{"formula": "Zn at the Σ11 (332)[1-10] symmetric tilt grain boundary in bcc Mo", "case": "1.07 solute atoms per nm²", "xc": "DFT-PBEsol", "remark": "the same calculation in r2SCAN missed its lab check", "segregation energy at the most stable site, relative to the most stable site in bulk Mo (negative = bound) [eV]": -0.51}